Calculated properties

When Cu₄Al₇NiO₁₆ (#35) (closely spaced impurity pair) is calculated with DFT-r2SCAN (remark: doubtful), the d_min(Ni–Ni) is 2.933 Å.
We ran DFT-r2SCAN on Co₁₆Ni₂P₉ (#1) (far configuration) (remark: doubtful) and found that its d_min(Ni–Ni) is 3.781 Å.
When Ta₂Fe₇NiRh₂ (#6) (far configuration) is calculated with DFT-PBEsol, the d_min(Ni–Ni) is 4.652 Å.
When La₄Pt₂Pd₆Al₇Ni (#111) (far configuration) is calculated with DFT-r2SCAN, the d_min(Ni–Ni) is 6.183 Å.
When Mg₁₀NiRh₇Bi₂ (#44) (intermediate pair) is calculated with DFT-r2SCAN, the d_min(Ni–Ni) is 4.323 Å.
We ran DFT-r2SCAN on W₄NiIr₅Co₆ (#25) (intermediate pair) and found that its d_min(Ni–Ni) is 4.260 Å.
We ran DFT-r2SCAN on Zr6NiSi5 (Amm2) (middle pair) and found that its d_min(Ni–Ni) is 3.727 Å.